DFT results

With r2SCAN on r2SCAN+rVV10 geometries, we obtain for a Hf atom (in C12H33HfN4, which has no bond to the surface; bonded to 4 N) of reacted Hf(NEtMe)4 (turned into C12H33HfN4 (with H from the slab, with no bond to the surface)) on H/Ru(0001) (1 ML, fcc hollow) (areal coverage of 0.63 per square nanometer) (remark: other products may be lower) a Hf Bader charge (ground state) of 2.29 e.

Calculations on Hf on W's site in amorphous W36Si14N50 (mean over sites) with r2SCAN (remark: a learned potential made the glass) yield a Bader charge on the Hf atom of 2.01 e, a volume assigned to hafnium by Bader partitioning of the charge density of 12.3 Å3, a magnetic moment of Hf of 0 μ_B and a dNN of Hf of 2.10 Å.

With r2SCAN on r2SCAN+rVV10 geometries, we obtain for a Hf atom (bonded to 4 I, and to Ge of the surface) of intact adsorbed HfI4 on adsorbate-free Ge(100) with buckled Ge-Ge dimers in a p(2×2) arrangement (areal coverage of 0.78 per square nanometer) (remark: less sure, as electrons probably drifted into a level that the hole pulls down) a Bader charge on Hf in the core-hole state, including the charge of the hole of 1.48 e and a core-hole-induced increase in the adsorbate's Bader electron count (overestimates CT) of 0.68.

Calculations on a surface Hf atom (bonded to 6 O, and to N of the adsorbate; 1.0 Å below the adsorbate-free surface's top heavy atom; one of 2 alike) beside the adsorbed product of the step O-H* + ZrCp(NMe2)3 → O-Zr(C5H5)(NMe2)2* + HNMe2 on (001)-oriented monoclinic HfO2 after surface hydroxylation (7.6 × 10¹⁴ OH/cm² in bridging sites) (areal coverage of 0.95 per square nanometer) with r2SCAN on r2SCAN+rVV10 geometries (remark: the product may have lower forms) yield a Hf Bader charge (ground state) of 2.64 e and a Bader charge on Hf in the core-hole state, including the charge of the hole of 2.77 e.

Calculations on vacancy-mediated Hf diffusion in Al3Ru2 [I4/mmm, tetragonal] (Hf substituting for Ru together with an Ru vacancy as the initial state, whose lowest-energy solute-vacancy complex places Hf on an Al site) with r2SCAN yield a Bader charge of Hf in the lowest-energy configuration of 1.52 e, a magnetic moment of the hafnium atom in the minimum-energy configuration of 0 μ_B, a relaxation volume in the lowest-energy state of 8.8 Å3, a d_min(Hf-Ru) in the lowest-energy configuration of 2.64 Å and a d_min(Hf-Al) in the lowest-energy configuration of 2.79 Å.

With r2SCAN, we obtain for a Hf–O defect pair (Hf_Si–O_N) in β-N4Si3 (charge -3, on the N site with 3 Si at 1.73 to 1.74 Å, atom: Hf with 1 O at 1.99 Å and 3 N at 2.08 to 2.22 Å, part of the defect) a net Bader charge on Hf in the ground state of 2.18 e.

With r2SCAN, we obtain for Hf substituting for Ti in AlCTi2 [P63/mmc, hexagonal] a Bader charge on Hf of 1.51 e, a local magnetic moment on Hf of 0 μ_B, a defect relaxation volume of 5.9 Å3 and a d_min(Hf-C) of 2.20 Å.

With r2SCAN on r2SCAN+rVV10 geometries, we obtain for a Hf atom (in C12H30HfN3; bonded to 3 N, and to 2 O of the surface) of reacted Hf(NEt2)4 (split into C12H30HfN3 (on O) and C4H10N (on Mo)) on Mo(110)-(2×1) with 0.5 ML of O in threefold hollow sites (areal coverage of 0.55 per square nanometer) (remark: other products may be lower) a Hf Bader charge (ground state) of 2.37 e, a Bader charge on Hf in the core-hole state, including the charge of the hole of 2.32 e and a core-hole-induced increase in the adsorbate's Bader electron count (overestimates CT) of 0.66.

With r2SCAN, we obtain for interstitial Hf in amorphous W50Si20N30 (atom relaxed after insertion at the largest voids, unweighted mean over sites) (remark: a learned potential made the glass) an atoms-in-molecules (AIM) charge on Hf in its relaxed site of 1.84 e, a volume enclosed by the zero-flux surfaces around Hf at its equilibrium site of 11.9 Å3, an on-site magnetic moment of hafnium in its relaxed configuration of 0 μ_B and a relaxed NN distance around Hf of 2.12 Å.

With r2SCAN, we obtain for a Hf atom (bonded to 5 O at 2.00 to 2.35 Å and 1 F at 2.04 Å; bonded to the added F; 3.7 Å into the amorphous HfO2 from the electrode's outer plane) at F on O's site (2.1 Å into the amorphous HfO2 from the electrode's outer plane) in a stack of MIM capacitor with TiN(001) electrodes, amorphous HfO2 and amorphous SiO2 dielectrics and 1.7 added O per nm² (remark: one small model of the interface; the stack has a lower, rebuilt form) a Hf Bader charge (ground state) of 2.71 e.

With r2SCAN, we obtain for a Hf–vacancy defect pair (Hf_Al–v_O) in alpha-Al2O3 (charge +1, atom: Hf with 5 O at 1.99 to 2.27 Å, part of the defect) (remark: the vacancy's electrons may be shared out unevenly) a net Bader charge on Hf in the ground state of 1.50 e.

Calculations on Hf on Al's site next to N on O's site in rhombohedral LaAlO3 [R-3c] (charge 0, atom: Hf with 1 N at 1.98 Å and 5 O at 2.03 to 2.09 Å, part of the defect) with r2SCAN yield a net Bader charge on Hf in the ground state of 2.44 e.

With r2SCAN, we obtain for Al on Si's site next to a vacancy of O in HfSiO4 [I41/amd] (charge +1, atom: Hf with 7 O at 2.00 to 2.26 Å, 2.3 Å from the defect) a net Bader charge on Hf in the ground state of 2.70 e and a change in Hf Bader charge relative to the perfect crystal of -0.04 e.